Calculated properties

monoclinic Nd2Ta2O7Cl2 (100) surface in C2/m, no. 12
functional: DFT (r2SCAN)
surface energy γ: 0.76 J/m^2

CuAl2AsSe2 in I-4m2
functional: hybrid DFT (HSE06)
calculated minimum direct band gap: 1.85 eV
calculated band-gap energy (incl. SOC): 1.79 eV

hexagonal Sc5Si3 in P63/mcm, no. 193
functional: DFT (r2SCAN)
density: 3.27 g/cm3
energy relative to competing phases: -90 meV per atom
crystal binding energy relative to isolated atoms: 5.08 eV per atom
Fermi-level density of states: 0.60 per eV per atom
measured: density 3.3 g/cm³ (Mn5Si3 type)

orthorhombic PbSc3Te2 in Immm, no. 71
functional: r²SCAN+rVV10
shear modulus G: 40 GPa
elastic modulus: 99 GPa